Benchmark for Ca3Ga2N4 (C2/c)

Density. Calculations give 4.151 g/cm³ with DFT-PBE, 4.27 g/cm³ with DFT-r2SCAN, 4.31 g/cm³ with r2SCAN+rVV10 and 4.27 g/cm³ with DFT-HSE06. In the lab it is 4.211 g/cm³ (α, monoclinic, X-ray density).